Simulation summary

the reaction Ru(C6H6)(chd)* → Ru(cyclo[CCHCHCHCHCH])(chd)* + H* on Ru(0001) precovered with 3.8 NH per nm² (1.59 nm² cell, chd: 1,3-cyclohexadiene) was studied in harmonic transition-state theory on r²SCAN+rVV10//rev-vdW-DF2 (remark: the same calculation in rev-vdW-DF2 missed its lab check on clean surfaces' barriers; any barrier to entering the layer is left out; may be too fast, as any rise to the separated fragments isn't counted), where its log10(sr) at 300 °C, with sr the reactive sticking coefficient without blocking by the layer equals 0.0.